Calculated properties

## a shorted capacitor of wurtzite Al0.86B0.14N (0001) between N-ended WN(0001) electrodes, 8 cation planes thick, ordered alloy with zigzag chains of the rarer cation, NiAs-type WN strained to fit the film, abrupt single-domain model, at the interface that the polarization points toward
r2SCAN+rVV10 results
remark: not checked against measurements; the electrode is strained by up to 5.5%; an electrode reconstructed
number of contacts from film Al to electrode N, normalized by interface area: 17.9 per nm²
minimum Al(film)–N(electrode) interatomic distance d_min: 1.94 Å
average Al(film)–N(electrode) contact distance: 2.11 Å
number of contacts from film Al to electrode W, normalized by interface area: 10.8 per nm²
minimum Al(film)–W(electrode) interatomic distance d_min: 2.94 Å
average Al(film)–W(electrode) contact distance: 3.19 Å